At the LAK on r2SCAN geometries level, a Zn atom (bonded to 4 O; 3.37 Å from the defect) at an O vacancy (charge 0; the missing O was bonded to 1 In and 2 Ga; nearest metals Ga at 1.6 Å, Ga at 1.8 Å, In at 2.3 Å, Zn at 2.9 Å and Zn at 3.0 Å) in amorphous InGaZnO4 (remark: such values missed their lab check; a learned potential made the glass; the sign means little, as η is near 1) shows a ⁶⁷Zn quadrupolar coupling constant C_Q of -30.5 MHz.